According to RPA+ on r2SCAN's orbitals, diffusion of interstitial Au in C (diamond-cubic, singly positive) has an Em (3D) of 5.05 eV.

At the r2SCAN+rVV10 with HSE06 band edges level, the Te self-interstitial in SrCa₃Te₄ [Cmmm, No. 65] shows a ZPL position for electron capture by a center of charge +1 of 2.08 eV, a Franck-Condon shift dFC for capture of an electron by a center of charge +1 of 0.31 eV, an avg. phonon energy (e⁻ capture at q = +1) of 18 meV, a classical activation energy for non-radiative electron capture by a centre of charge +1 of 2.56 eV, a free-to-bound emission peak (radiative electron capture, initial q = +1) of 1.78 eV and a luminescence band width at room temperature for capture of an electron by the defect with charge +1 of 0.30 eV.

According to r2SCAN with HSE06 band edges, S at the O position in CaPt₃O₆ [Cmmm, No. 65] (8p position, fractional coordinates 0.21, 0.37, 0, optimal growth conditions for forming the defect) has a formation energy with the Fermi level at midgap of 4.73 eV.

According to DFT (r2SCAN), EuMoO₄F (001) [P2₁/c, No. 14] (O-terminated, with F (out of OF), O (out of OF) and Mo beneath, from the bulk band edges) has an E_vac − E_CBM of 7.92 eV.

According to DFT (r2SCAN), CrFeP [Pnma, No. 62] has a hull distance of 0.0 meV per atom, a cohesive energy per atom of 4.36 eV/atom and a density of 6.71 g cm⁻³.

At the r2SCAN with HSE06 band edges level, Nb at the Zr position in CuInZrSe₃ [Cmcm, No. 63] shows a ZPL position for electron capture by a center of charge +1 of 0.54 eV, a Franck-Condon shift dFC for capture of an electron by a center of charge +1 of 0.19 eV, an avg. phonon energy (e⁻ capture at q = +1) of 16 meV, a lower bound on the Huang–Rhys factor S for electron capture in charge state +1 of 11.8, a classical activation energy for non-radiative electron capture by a centre of charge +1 of 0.16 eV and a free-to-bound emission peak (radiative electron capture, initial q = +1) of 0.35 eV.

According to r2SCAN+rVV10, C₁₂H₁₀MgO₅S (11-1) [C2/c, No. 15] (terminated by H (out of CH₃), with H, half a layer of H, C, O, CO, CH₂ (out of CH₃) and MgH₃ beneath) has a specific surface energy of 0.25 J m⁻².

At the DFT (r2SCAN) level, Gd3BiO3 [C2/m] shows a nearest-neighbour bond length d(Gd–O) of 2.24 Å and a nearest-neighbour bond length d(Gd–Bi) of 3.25 Å.